| compound | space group | theory | density of states N(E) averaged over approximately EF ± 0.2 eV [states/eV per atom] | average band velocity magnitude at EF [10⁵ m/s] | Drude plasma energy ħω_p averaged over directions [eV] | ωp (basal plane) [eV] | c-axis Drude plasma frequency [eV] | bulk resistivity × MFP, directional mean [10⁻¹⁶ Ω m²] |
|---|---|---|---|---|---|---|---|---|
| TaTiC | P3m1 | DFT-PBEsol | 0.967 | 2.702 | 4.369 | 4.346 | 4.415 | 7.988 |